Relaxed structures from a DFT study of Ge on In's site at the P core of the 90° Shockley partial in InP (F-43m)

They can include metastable forms and reference structures, such as a clean host or a free molecule. Learned potentials proposed many of the starting structures, and made any amorphous part.

The defect in the dipole's cell (GeIn287P288, charge -1), relaxed in r2SCAN:
576
Lattice="20.4103 -20.5032 0.021 22.9027 20.5032 -0.0398 0 0 16.707" pbc="T T T"
P 11.421 -10.657 0.013
In 21.091 -9.823 0.005
P 21.139 -7.263 0.006
P 28.31 -7.256 0.009
In 8.951 -6.367 0.013
In 23.55 -6.398 0.008
In 30.709 -6.407 0.034
P 37.678 -3.92 0.012
P 8.851 -3.812 0.014
P 23.696 -3.839 0.005
P 30.79 -3.842 0.023
In 3.963 -2.979 0.005
In 18.931 -2.984 0.002
In 26.105 -2.959 0.008
P 19.365 -0.451 -0.004
In 1.109 0.427 0.004
In 8.184 0.407 0.035
P 22.073 2.989 -0.006
In 17.378 3.903 0
In 24.493 3.862 -0.008
In 31.864 3.864 0.043
P 17.442 6.446 0.01
P 24.604 6.419 -0.005
P 31.878 6.425 0.001
In 19.834 7.282 0
In 27.027 7.263 -0.002
In 34.316 7.263 -0.022
P 12.648 9.797 -0.004
P 19.843 9.832 0.009
P 27.055 9.826 -0.008
In 15.037 10.648 0.045
In 22.238 10.693 -0.008
In 29.475 10.681 0.004
P 29.441 13.245 -0.017
P 22.183 13.251 -0.012
In 17.383 14.036 0.004
In 24.587 14.104 -0.021
In 19.628 17.493 -0.026
P 3.533 -0.441 0.067
P 14.993 13.198 0.114
In 14.545 0.594 0.199
In 33.193 -3.041 0.303
P 34.033 -0.565 0.829
Ge 32.138 0.747 1.126
In 12.056 0.596 1.465
P 36.058 -0.614 1.802
P 12.753 -3.72 1.928
In 12.672 -6.299 2.029
In 25.392 0.439 2.01
In 40.84 0.445 2.04
P 11.425 3.039 2.016
In 35.528 3.685 2.031
In 6.756 3.899 2.032
In 13.787 3.942 2.05
P 35.501 6.296 2.048
In 9.067 7.288 2.033
In 23.22 17.511 2.049
P 22.837 20.057 2.045
P 17.62 -17.507 2.084
In 20.03 -16.649 2.092
P 19.913 -14.094 2.09
P 27.085 -14.057 2.068
In 15.02 -13.278 2.088
In 22.32 -13.24 2.091
P 15.034 -10.694 2.087
P 22.289 -10.682 2.09
P 29.453 -10.673 2.082
In 31.861 -9.88 2.096
In 10.214 -9.769 2.111
In 17.46 -9.828 2.093
In 24.69 -9.816 2.093
P 17.516 -7.26 2.1
P 24.731 -7.26 2.092
P 31.844 -7.342 2.106
P 10.231 -7.18 2.099
In 19.943 -6.406 2.096
In 27.133 -6.405 2.095
P 5.222 -3.817 2.105
P 20.098 -3.845 2.101
P 27.254 -3.848 2.086
In 36.5 -3.138 2.128
In 22.524 -2.968 2.089
In 29.659 -3.001 2.125
In 7.645 -2.915 2.14
In 15.28 -2.928 2.061
P 30.193 -0.463 2.077
P 15.907 -0.442 2.119
P 22.946 -0.429 2.068
In 4.784 0.431 2.131
In 18.28 0.425 2.111
P 33.013 2.806 2.109
P 4.392 2.978 2.07
P 18.508 2.983 2.087
P 25.712 2.989 2.065
In 28.173 3.814 2.064
In 20.902 3.852 2.088
P 21.007 6.41 2.089
P 28.248 6.386 2.078
P 13.841 6.476 2.086
In 30.687 7.222 2.134
In 16.245 7.268 2.098
In 23.409 7.278 2.085
P 16.243 9.814 2.122
P 23.438 9.838 2.083
P 30.708 9.81 2.092
In 18.634 10.665 2.097
In 25.849 10.696 2.08
P 18.581 13.216 2.099
P 25.812 13.258 2.071
In 20.967 14.087 2.079
In 28.228 14.125 2.074
P 20.834 16.642 2.061
In 34.209 -6.466 2.242
P 7.237 -0.376 2.254
P 34.126 -3.925 2.463
P 12.32 -0.42 3.856
In 37.093 0.428 4.035
P 13.858 -7.192 4.148
In 11.644 -2.885 4.088
P 26.481 -0.442 4.128
P 39.574 -0.437 4.068
In 1.131 0.432 4.149
In 28.904 0.401 4.099
P 14.923 2.972 4.122
P 36.834 2.97 4.128
P 7.875 3.106 4.142
In 39.273 3.835 4.122
In 10.266 3.941 4.114
P 10.257 6.483 4.123
In 34.293 7.202 4.146
P 24.435 16.648 4.141
In 19.633 17.525 4.139
P 21.226 -17.519 4.178
In 23.626 -16.661 4.182
P 16.272 -14.107 4.172
P 23.507 -14.106 4.179
In 18.692 -13.25 4.175
In 25.902 -13.249 4.174
P 11.417 -10.704 4.184
P 18.676 -10.689 4.176
P 25.857 -10.698 4.178
In 28.254 -9.865 4.174
In 13.827 -9.78 4.166
In 21.09 -9.832 4.177
P 21.141 -7.273 4.177
P 28.253 -7.325 4.184
In 30.664 -6.566 4.203
In 16.308 -6.37 4.183
In 23.547 -6.402 4.176
In 9.03 -6.24 4.19
P 30.647 -4.051 4.202
P 37.704 -3.911 4.22
P 16.429 -3.805 4.192
P 23.692 -3.847 4.172
P 9.065 -3.633 4.197
In 3.936 -2.991 4.182
In 18.897 -2.967 4.183
In 26.1 -2.98 4.167
P 3.537 -0.447 4.173
P 19.36 -0.435 4.24
In 14.716 0.4 4.195
In 21.792 0.434 4.184
P 29.343 2.931 4.185
P 22.09 2.986 4.169
In 17.312 3.832 4.166
In 24.511 3.852 4.157
P 31.894 6.237 4.2
P 17.408 6.391 4.184
P 24.618 6.417 4.165
In 19.804 7.249 4.175
In 12.654 7.293 4.172
In 27.04 7.273 4.162
P 12.64 9.832 4.18
P 19.827 9.805 4.18
P 27.082 9.845 4.161
In 15.045 10.631 4.213
In 22.222 10.676 4.171
In 29.506 10.725 4.168
P 22.172 13.234 4.165
P 29.51 13.309 4.155
In 17.39 14.042 4.197
In 24.574 14.093 4.156
In 31.862 3.593 4.284
P 15.017 13.17 4.265
In 8.361 0.588 4.382
In 32.875 -2.954 4.557
P 32.132 -0.524 5.151
In 10.846 0.587 5.653
P 30.12 -0.669 6.063
P 36.097 -0.509 6.155
In 25.374 0.449 6.238
In 40.823 0.431 6.153
P 11.431 3.037 6.177
In 28.136 3.845 6.249
In 13.821 3.858 6.225
P 13.834 6.415 6.242
P 35.553 6.393 6.241
In 9.067 7.278 6.224
P 30.708 9.805 6.248
In 25.845 10.679 6.247
P 25.802 13.24 6.24
In 28.217 14.102 6.235
P 20.833 16.651 6.23
In 23.22 17.522 6.228
P 22.854 20.072 6.196
P 17.594 -17.519 6.254
In 20.012 -16.664 6.263
P 19.899 -14.106 6.267
P 27.082 -14.066 6.276
In 22.308 -13.254 6.268
In 15.063 -13.229 6.261
P 15.05 -10.66 6.252
P 22.274 -10.696 6.269
P 29.45 -10.68 6.266
In 31.854 -9.873 6.295
In 10.216 -9.781 6.268
In 17.476 -9.817 6.262
In 24.673 -9.835 6.263
P 17.529 -7.257 6.257
P 24.699 -7.285 6.27
P 31.845 -7.338 6.309
P 10.23 -7.19 6.272
In 27.101 -6.461 6.274
In 19.953 -6.405 6.264
In 12.669 -6.306 6.26
P 27.162 -3.915 6.278
P 5.201 -3.847 6.26
P 20.106 -3.85 6.259
P 12.74 -3.72 6.269
In 29.552 -3.148 6.279
In 22.531 -2.978 6.261
In 36.495 -3.049 6.285
In 7.612 -2.923 6.262
In 15.247 -2.914 6.302
P 6.992 -0.435 6.314
P 22.959 -0.441 6.264
In 4.624 0.424 6.294
In 18.12 0.431 6.312
P 4.382 2.982 6.256
P 18.484 2.977 6.259
P 25.694 2.997 6.255
In 20.892 3.838 6.252
In 35.623 3.826 6.265
In 6.756 3.887 6.258
P 21.001 6.399 6.261
P 28.239 6.407 6.255
In 30.688 7.216 6.255
In 16.228 7.251 6.272
In 23.406 7.264 6.251
P 16.236 9.8 6.298
P 23.433 9.825 6.255
In 18.632 10.646 6.27
P 18.592 13.195 6.273
In 20.968 14.093 6.251
In 34.232 -6.51 6.372
P 15.658 -0.377 6.419
P 33.227 2.897 6.419
P 34.177 -3.976 6.478
In 33.765 0.375 6.836
P 10.573 -0.437 8.03
In 29.1 0.411 8.222
In 37.344 0.393 8.172
In 25.895 -13.203 8.349
In 13.84 -9.803 8.347
P 13.893 -7.232 8.326
In 16.334 -6.397 8.35
P 16.484 -3.843 8.347
In 11.269 -2.905 8.258
P 19.366 -0.452 8.348
P 39.741 -0.455 8.281
P 26.612 -0.434 8.282
In 21.773 0.438 8.331
P 36.876 2.931 8.334
P 7.932 2.98 8.324
P 22.074 2.988 8.346
P 29.385 2.961 8.317
P 15.002 3.107 8.337
In 39.285 3.848 8.318
In 10.293 3.893 8.278
In 24.493 3.859 8.34
P 10.254 6.44 8.305
P 24.604 6.417 8.345
In 12.656 7.248 8.331
In 34.305 7.242 8.332
In 27.027 7.262 8.344
P 12.647 9.789 8.346
P 27.055 9.824 8.341
In 22.236 10.692 8.344
In 29.479 10.669 8.337
P 22.183 13.249 8.34
P 29.442 13.236 8.328
In 24.587 14.103 8.33
P 24.456 16.659 8.314
In 19.634 17.493 8.325
P 21.218 -17.522 8.352
In 23.614 -16.659 8.36
P 16.277 -14.094 8.354
P 23.511 -14.1 8.356
In 18.696 -13.241 8.357
P 11.416 -10.674 8.367
P 18.673 -10.679 8.356
P 25.873 -10.654 8.353
In 21.088 -9.825 8.357
In 28.278 -9.82 8.352
P 21.134 -7.265 8.36
P 28.304 -7.268 8.363
In 8.951 -6.371 8.362
In 23.544 -6.401 8.36
In 30.708 -6.436 8.39
P 30.787 -3.878 8.386
P 37.691 -3.934 8.36
P 8.851 -3.815 8.365
P 23.684 -3.841 8.36
In 3.964 -2.979 8.356
In 18.931 -2.986 8.354
In 26.091 -2.962 8.358
P 3.538 -0.441 8.418
In 1.115 0.427 8.353
In 8.184 0.405 8.387
In 31.866 3.765 8.429
In 17.377 3.903 8.351
P 31.883 6.349 8.37
P 17.44 6.446 8.36
In 19.833 7.28 8.351
P 19.841 9.83 8.361
In 15.04 10.631 8.39
P 15.001 13.177 8.446
In 17.387 14.025 8.356
In 33.194 -3.086 8.644
In 14.545 0.594 8.551
P 33.949 -0.625 9.29
In 12.056 0.595 9.817
P 36.023 -0.636 10.12
P 12.753 -3.718 10.281
P 17.628 -17.507 10.432
In 20.036 -16.648 10.443
P 19.914 -14.094 10.442
P 27.082 -14.062 10.422
In 15.027 -13.269 10.444
In 22.32 -13.241 10.444
P 15.035 -10.688 10.442
P 22.287 -10.684 10.442
P 29.449 -10.682 10.437
In 17.462 -9.825 10.447
In 24.686 -9.821 10.445
P 24.722 -7.266 10.445
P 10.232 -7.175 10.45
In 19.943 -6.405 10.45
In 27.123 -6.42 10.446
In 12.673 -6.296 10.38
P 27.227 -3.864 10.441
In 22.518 -2.968 10.444
In 15.281 -2.927 10.413
P 30.037 -0.499 10.387
P 22.935 -0.428 10.423
In 25.374 0.446 10.359
In 40.857 0.447 10.384
P 4.391 2.976 10.423
P 11.424 3.037 10.369
P 18.506 2.984 10.439
P 25.708 2.993 10.42
In 35.537 3.712 10.417
In 28.167 3.823 10.424
In 6.755 3.895 10.386
In 13.786 3.94 10.403
In 20.9 3.852 10.439
P 35.506 6.314 10.411
P 21.006 6.41 10.441
P 28.243 6.393 10.429
P 13.84 6.474 10.44
In 9.065 7.28 10.387
In 23.408 7.278 10.435
P 23.437 9.838 10.435
P 30.706 9.823 10.435
In 25.848 10.697 10.428
P 25.812 13.259 10.422
In 20.97 14.084 10.431
In 28.229 14.124 10.418
P 20.839 16.639 10.412
In 23.225 17.509 10.401
P 22.849 20.056 10.395
In 31.86 -9.902 10.45
In 10.215 -9.763 10.458
P 31.847 -7.367 10.461
P 17.516 -7.258 10.454
P 5.223 -3.818 10.455
P 20.094 -3.845 10.457
In 36.516 -3.15 10.468
In 29.627 -3.04 10.462
In 7.646 -2.915 10.492
P 15.908 -0.441 10.472
In 4.786 0.43 10.484
In 18.281 0.426 10.463
In 30.677 7.241 10.458
In 16.245 7.265 10.451
P 16.243 9.809 10.475
In 18.635 10.66 10.451
P 18.585 13.211 10.453
In 34.227 -6.54 10.586
P 7.239 -0.377 10.607
P 33.027 2.879 10.575
P 34.166 -4.006 10.773
In 32.347 0.406 11.007
P 12.32 -0.418 12.209
In 37.116 0.424 12.339
In 11.645 -2.882 12.441
P 39.59 -0.439 12.405
In 28.833 0.43 12.42
P 21.229 -17.519 12.531
In 23.629 -16.66 12.536
P 16.281 -14.102 12.525
P 23.507 -14.106 12.533
In 25.902 -13.25 12.528
In 18.7 -13.246 12.528
P 11.421 -10.674 12.539
P 18.679 -10.685 12.529
P 25.855 -10.699 12.532
In 28.252 -9.87 12.529
In 13.835 -9.765 12.52
In 21.093 -9.83 12.531
P 21.142 -7.271 12.532
P 28.249 -7.33 12.536
P 13.861 -7.18 12.503
In 16.312 -6.364 12.537
In 23.548 -6.401 12.531
In 9.031 -6.234 12.542
P 30.639 -4.069 12.539
P 16.43 -3.8 12.546
P 23.688 -3.845 12.528
In 3.938 -2.993 12.535
In 18.898 -2.964 12.538
In 26.096 -2.982 12.527
P 3.541 -0.449 12.527
P 26.443 -0.435 12.494
In 1.137 0.432 12.502
In 14.717 0.401 12.548
In 21.787 0.437 12.541
P 14.923 2.973 12.477
P 22.086 2.988 12.523
P 29.356 2.954 12.538
P 36.861 2.97 12.479
P 7.875 3.105 12.497
In 17.312 3.833 12.521
In 39.293 3.84 12.472
In 10.266 3.939 12.468
In 24.505 3.857 12.509
P 17.407 6.393 12.54
P 24.616 6.421 12.517
P 10.257 6.481 12.478
In 19.805 7.249 12.53
In 34.31 7.241 12.502
In 12.654 7.288 12.528
In 27.036 7.281 12.513
P 12.642 9.827 12.538
P 19.827 9.805 12.536
P 27.08 9.852 12.512
In 22.223 10.676 12.525
In 29.499 10.742 12.51
P 22.174 13.233 12.52
P 29.508 13.322 12.503
In 24.576 14.092 12.509
P 24.437 16.647 12.496
In 19.642 17.523 12.49
In 30.663 -6.59 12.553
P 37.71 -3.911 12.568
P 9.066 -3.629 12.55
P 19.358 -0.433 12.595
P 31.877 6.365 12.571
In 15.05 10.617 12.574
P 15.026 13.154 12.632
In 17.395 14.039 12.55
In 8.361 0.587 12.737
In 31.853 3.784 12.651
In 32.927 -3.122 12.85
P 32.239 -0.634 13.474
In 10.846 0.588 14.008
P 30.173 -0.617 14.334
P 36.138 -0.496 14.463
In 40.827 0.432 14.5
P 11.431 3.037 14.532
P 22.857 20.072 14.547
P 17.604 -17.517 14.606
In 20.02 -16.661 14.616
P 19.904 -14.103 14.621
P 27.083 -14.065 14.631
In 15.079 -13.215 14.613
In 22.313 -13.25 14.622
P 22.28 -10.691 14.623
P 29.451 -10.677 14.621
P 15.057 -10.649 14.605
In 10.219 -9.762 14.625
In 17.483 -9.81 14.616
In 24.679 -9.826 14.617
P 17.533 -7.251 14.611
P 24.71 -7.273 14.623
P 10.232 -7.175 14.627
In 19.957 -6.402 14.619
In 27.113 -6.443 14.627
In 12.672 -6.297 14.615
P 27.192 -3.891 14.628
P 5.202 -3.846 14.615
P 20.108 -3.847 14.614
P 12.741 -3.713 14.623
In 29.586 -3.109 14.608
In 22.533 -2.975 14.62
In 36.504 -3.04 14.629
In 7.613 -2.921 14.617
P 22.953 -0.437 14.623
In 25.362 0.459 14.613
P 4.381 2.982 14.611
P 18.484 2.979 14.613
P 25.686 3.005 14.608
In 20.891 3.84 14.608
In 6.756 3.888 14.612
In 13.822 3.858 14.58
In 28.128 3.853 14.603
In 35.648 3.858 14.599
P 13.836 6.415 14.599
P 21.002 6.401 14.616
P 28.232 6.418 14.608
P 35.566 6.419 14.592
In 9.068 7.279 14.579
In 16.229 7.252 14.631
In 23.406 7.266 14.607
In 30.654 7.293 14.624
P 23.435 9.827 14.61
P 30.697 9.862 14.606
In 18.633 10.649 14.626
In 25.847 10.681 14.603
P 18.591 13.199 14.631
P 25.803 13.242 14.596
In 20.97 14.093 14.606
In 28.218 14.104 14.591
P 20.832 16.651 14.586
In 23.22 17.521 14.583
In 31.855 -9.87 14.651
P 31.846 -7.331 14.667
In 34.237 -6.516 14.735
In 15.248 -2.911 14.657
P 6.991 -0.433 14.67
In 4.623 0.424 14.651
In 18.119 0.433 14.668
P 33.233 2.981 14.732
P 16.238 9.802 14.665
P 15.658 -0.374 14.774
P 34.188 -3.974 14.854
In 33.843 0.493 15.119
P 10.573 -0.435 16.385
In 37.353 0.392 16.522
In 11.27 -2.903 16.614
P 39.749 -0.454 16.628
P 26.632 -0.435 16.63
In 29.133 0.409 16.629
In 10.294 3.895 16.632
P 21.217 -17.521 16.709
In 23.614 -16.657 16.715
P 16.281 -14.094 16.707
P 23.513 -14.097 16.711
In 18.7 -13.239 16.711
In 25.896 -13.197 16.703
P 18.676 -10.677 16.71
P 25.877 -10.648 16.707
In 13.846 -9.795 16.701
In 28.282 -9.81 16.706
P 13.896 -7.226 16.679
In 16.337 -6.393 16.704
P 16.485 -3.84 16.701
In 21.77 0.44 16.692
P 36.882 2.93 16.665
P 7.933 2.983 16.678
P 29.393 2.978 16.657
P 15.003 3.107 16.692
In 39.292 3.848 16.668
P 10.256 6.443 16.659
In 12.657 7.255 16.686
P 24.455 16.66 16.67
